DFT results

When RbNaTe (P4/nmm) is calculated with PET-OMat-S (machine-learned potential), the bulk modulus B0 is 15 GPa. We ran MACE-MPA-0 (machine-learned potential) on NaMgRhH6 (F-43m) and found that its bulk modulus B0 is 52 GPa. When TaTi2Mo5 (I4/mmm) is calculated with HSE06, the bulk modulus B0 is 222 GPa. When Cd6ZnTe7 (R3m) is calculated with PET-OMat-S (machine-learned potential), the bulk modulus B0 is 35 GPa. We ran PBEsol on CdHg6Se7 (R3m) and found that its bulk modulus B0 is 52 GPa. We ran r²SCAN on Cu2Sn2As3Sb (C2) and found that its bulk modulus B0 is 64 GPa. When Cd2Zn2SeTe3 (Pmm2) is calculated with Stillinger-Weber (force field), the bulk modulus B0 is 52 GPa. When TlCaRhI6 (P312) is calculated with PBEsol, the bulk modulus B0 is 16 GPa.